Simulation summary

r2SCAN meta-GGA run on CoGe2 (I4/mcm) (remark: the magnetic order is undecided) finished: largest atomic moment = 0.28 μB, magnetisation = 0.00 T, size of the spin polarisation at Fermi level = 0.00 %, lead of parallel spins over the best other order = -1 meV per magnetic atom